First-principles data

r2SCAN on HSE06 geometries predicts that a vacancy of O next to interstitial H in monoclinic ZrO2 [P21/c] (charge -2, spin 1/2, on the O site with 4 Zr at a mean 2.21 Å, about C1 symmetry, nucleus: Zr with 1 H at 2.07 Å and 6 O at 2.07 to 2.31 Å, 3.27 Å from the atom with the most spin) (remark: hardly checked against measurements for such a metal; the orbital term is left out, and may be large; the isotropic part lacks core polarization; in a test radical the isotropic part was over 25% off the all-electron value) has a b(⁹¹Zr) (axial hf coupling, A∥ = a + 2b) of 4.05 MHz. r2SCAN on HSE06 geometries predicts that interstitial N in HfZrO4 [Pc] (polar orthorhombic phase, Hf and Zr in alternate (001) planes, charge 0, spin 1/2, about C1 symmetry, nucleus: Zr with 7 O at 2.03 to 2.27 Å, 4.58 Å from the atom with the most spin) (remark: the isotropic part lacks core polarization; in a test radical the isotropic part was over 25% off the all-electron value) has a b(⁹¹Zr) (axial hf coupling, A∥ = a + 2b) of -0.70 MHz.